formula	system	functional	remark	result
SiO₂(101) (α-cristobalite, single SiOH: 4.9 nm⁻²)	O atom (in C2H6AlO3; bonded to 2 O) of the adsorbed product of the step O-AlMe2* + O3 → O-AlMe(CH2-OOOH)* (earlier: AlMe3 monomer binds at O-H and loses Me as CH4), θ = 0.61 nm⁻²	PBEsol ΔSCF on r²SCAN+rVV10 geometries	its lab check passed, but had no case like this; the product may have lower forms; less sure, as electrons probably drifted into a level that the hole pulls down	binding energy Eb of the oxygen 1s level with respect to the vacuum level of the surface without adsorbates (calibrated to one measured line) 540.42 eV; binding energy offset of the oxygen 1s photoemission peak from the substrate's own peak 2.48 eV
Si₂H₆ adsorbate on a hydroxylated α-Al₂O₃(0001) surface with a bridging OH coverage of 15.3 per nm²	molecularly adsorbed at 0.73 per nm²	rev-vdW-DF2//r²SCAN+rVV10	not checked against measurements	energy of adsorption, negative when adsorption is favorable -0.36 eV
gaseous Nb(O)Me2⁻	triplet, anion of: dimethyloxoniobium	ωB97M-V//ωB97X-D3(BJ)	a ground state's spin is unsure	E(singlet) − E(triplet) 0.03 eV
InF₃ surface with (011̄2) orientation	reaction In(C2H5)* + F* + Zn(C2H5)2(g) → In(C2H5)2* + ZnF(C2H5)(g) at a top In atom (originally bonded to 6 F), in-plane supercell area: 1.17 nm2	ωB97M-V//r²SCAN+rVV10	not checked against measurements; a state may be metastable	reaction energy of the ligand uptake step 0.81 eV
bare TiN(100)	reaction Mo(MeCp)(CO)2(NO) → Mo(MeCp)(CO)2* + NO* (Mo(MeCp)(CO)2(NO) = dicarbonyl(methylcyclopentadienyl)(nitrosyl)molybdenum), 1.16 nm² cell, gas at 10 Pa	transition-state theory on rev-vdW-DF2//r²SCAN+rVV10	this method missed its lab check on sticking probabilities; a structure isn't fully relaxed; with estimated vibrations	log10 of the first-order rate constant for reaction of the adsorbed species, in s⁻¹, at 250 °C -2.6
one Cs atom on a free-standing 1H-MoS₂ sheet with an isolated Mo vacancy	-	RPBE on r²SCAN+rVV10 geometries	the same calculation in r2SCAN+rVV10 missed its lab check	E_sheet + E_free atom − E_sheet+atom at the most stable site 2.96 eV; energy at the top of the pass-through barrier, relative to the atom far from the sheet 3.10 eV; most favorable site energy, adatom on the perfect sheet as reference -1.57 eV; transition-state energy for passing through the sheet, relative to an adatom on the pristine sheet 4.49 eV
wurtzite Ga0.75Sc0.25N with In on 16.7% of the cation sites	stress-free, one quasi-random Ga28Sc12In8N48 cell	HSE	the same calculation in r2SCAN+rVV10 missed its lab check	εxx^∞ (x ⊥ c) 5.47; optical dielectric constant along the c-axis 5.63
P + Sr system (two neutral atoms in free space)	lowest electronic state found, head-on collision, vs. center-of-mass energy	scalar-relativistic r²SCAN	not checked against measurements	apsis of the collision at 1000 eV 0.523 Å; apsis of the collision at 3000 eV 0.3458 Å